Simulation summary

Formula; Symmetry; System; Method; Remark; Result
CaIrGa6; P4/mmm, no. 123; -; HSE06; -; density of electronic states g(E) within roughly 0.4 eV on either side of the Fermi level 0.263 states/eV per atom
Hf3Au5; P4/mmm, no. 123; neutral Au vacancy defect (site 3 of 3), 32-atom supercell; PBEsol; -; density of electronic states g(E) within roughly 0.4 eV on either side of the Fermi level 0.548 states/eV per atom
MgAg5Zn2; I4/mcm; -; r²SCAN-L; -; density of electronic states g(E) within roughly 0.4 eV on either side of the Fermi level 0.269 states/eV per atom
Mg7Sb; P-6m2, no. 187; -; OFR2; doubtful; density of electronic states g(E) within roughly 0.4 eV on either side of the Fermi level 0.424 states/eV per atom
Ir2ZnGa; Fm-3m, no. 225; -; r²SCAN+SOC; doubtful; density of electronic states g(E) within roughly 0.4 eV on either side of the Fermi level 0.314 states/eV per atom
Mg2Sc3Ag3; C2/m, no. 12; -; PBEsol; doubtful: it relaxed to a cell whose proportions differ from the given one's by over 8%; density of electronic states g(E) within roughly 0.4 eV on either side of the Fermi level 0.888 states/eV per atom
TiSn2; Fddd, no. 70; -; r²SCAN+SOC; -; density of electronic states g(E) within roughly 0.4 eV on either side of the Fermi level 0.654 states/eV per atom
Th3Pt4; R-3, no. 148; -; MS-PBEl; -; density of electronic states g(E) within roughly 0.4 eV on either side of the Fermi level 0.639 states/eV per atom
Ba2NbMoO6; Fm-3m, no. 225; -; PBEsol; -; "density of electronic states g(E) within roughly 0.4 eV on either side of the Fermi level 0.346 states/eV per atom; spin polarization near the Fermi level 19.46 %; maximum spin magnetic moment on a single atom 0.666 μB"
TlPdF3; Pm-3m, no. 221; -; WC; -; density of electronic states g(E) within roughly 0.4 eV on either side of the Fermi level 0.274 states/eV per atom
ScZrIn; P63/mmc, no. 194; substitutional Sn on the In site, site fraction 1/12; PBEsol; doubtful: the cells may differ in a second way, such as a distortion that only some of them made, so their differences needn't come from the stated change; density of electronic states g(E) within roughly 0.4 eV on either side of the Fermi level 1.175 states/eV per atom
ordered Mg1.5Zn0.5In; P4/mmm, no. 123; neutral In vacancy defect, 24-atom supercell; PBEsol; -; density of electronic states g(E) within roughly 0.4 eV on either side of the Fermi level 0.400 states/eV per atom
PdCoO2 delafossite; -; substitutional Rh on the Pd site, doped with 14.3% rhodium; HSE06; -; density of electronic states g(E) within roughly 0.4 eV on either side of the Fermi level 0.084 states/eV per atom
ordered Ta0.5Nb1.5CN; P-6m2, no. 187; -; rev-vdW-DF2; -; density of electronic states g(E) within roughly 0.4 eV on either side of the Fermi level 0.386 states/eV per atom
Ti2PdSi2; P4/mbm, no. 127; neutral Ti vacancy defect, 30-atom supercell; PBEsol; -; density of electronic states g(E) within roughly 0.4 eV on either side of the Fermi level 0.612 states/eV per atom
Ca2IrNi4Sb3; C222, no. 21; substitutional Ge on the Sb site (4-fold site), site fraction 1/9; LDA; -; density of electronic states g(E) within roughly 0.4 eV on either side of the Fermi level 0.859 states/eV per atom
Ir2Rh; I41/amd, no. 141; -; r2SCAN; -; density of electronic states g(E) within roughly 0.4 eV on either side of the Fermi level 1.028 states/eV per atom
U2Fe2Sn; P4/mbm, no. 127; substitutional In on the Sn site, doped with 16.7% indium; PBEsol; doubtful: the average over energy may be far from the value at the Fermi level itself, and can even change the other way; density of electronic states g(E) within roughly 0.4 eV on either side of the Fermi level 1.358 states/eV per atom
AlB2; P6/mmm, no. 191; -; WC; -; density of electronic states g(E) within roughly 0.4 eV on either side of the Fermi level 0.108 states/eV per atom
SbP; P-1, no. 2; -; HSE06+D3(BJ); -; density of electronic states g(E) within roughly 0.4 eV on either side of the Fermi level 0.163 states/eV per atom
In3Te4; R-3m, no. 166; substitutional Rh on the In site (site 2 of 2), site fraction 1/12; r²SCAN+rVV10; -; density of electronic states g(E) within roughly 0.4 eV on either side of the Fermi level 0.211 states/eV per atom
SrMg11Ni; C2/m, no. 12; neutral Mg vacancy defect (next to 12 Mg, 1 Ni and 1 Sr), 52-atom supercell; HSE06; -; density of electronic states g(E) within roughly 0.4 eV on either side of the Fermi level 0.454 states/eV per atom
PuNi2Si2; I4/mmm; neutral Pu-on-Ni antisite, 40-atom cell; BEEF-vdW; -; "density of electronic states g(E) within roughly 0.4 eV on either side of the Fermi level 1.513 states/eV per atom; spin polarization near the Fermi level 9.02 %; cell spin magnetic moment 5.009 μB; maximum spin magnetic moment on a single atom 5.061 μB"
famatinite-type Cu3SbSe4; -; substitutional Rh on the Sb site, site fraction 1/4; HSE06; -; density of electronic states g(E) within roughly 0.4 eV on either side of the Fermi level 0.085 states/eV per atom
ZrNbSi2As2; P4mm, no. 99; neutral interstitial Si, 24-atom supercell; r²SCAN+SOC; -; density of electronic states g(E) within roughly 0.4 eV on either side of the Fermi level 0.298 states/eV per atom
Zr8Al2C3N3; P-3m1, no. 164; neutral C on the N site (site 1 of 2), 48-atom supercell; r²SCAN+rVV10+SOC; -; density of electronic states g(E) within roughly 0.4 eV on either side of the Fermi level 0.259 states/eV per atom
VMo3Ga2C2; P3m1, no. 156; neutral C on the Ga site (next to 6 Ga and 6 Mo), 32-atom supercell; LDA; -; density of electronic states g(E) within roughly 0.4 eV on either side of the Fermi level 0.580 states/eV per atom
TaMo3Se4Te4; Cm, no. 8; -; PBEsol; -; density of electronic states g(E) within roughly 0.4 eV on either side of the Fermi level 0.347 states/eV per atom
Hf4AlGe7; C2, no. 5; neutral Hf vacancy defect (next to 2 Al and 8 Ge), 48-atom supercell; HSE06; -; density of electronic states g(E) within roughly 0.4 eV on either side of the Fermi level 0.224 states/eV per atom
TiPd2; I4/mmm, no. 139; -; BEEF-vdW; -; density of electronic states g(E) within roughly 0.4 eV on either side of the Fermi level 0.678 states/eV per atom
Ti4ZnInO2; P-6m2, no. 187; neutral Ti vacancy defect (site 2 of 2), 32-atom supercell; HSE06; -; density of electronic states g(E) within roughly 0.4 eV on either side of the Fermi level 0.416 states/eV per atom
TiV5Cr2; I4/mmm, no. 139; -; r2SCAN; -; density of electronic states g(E) within roughly 0.4 eV on either side of the Fermi level 1.429 states/eV per atom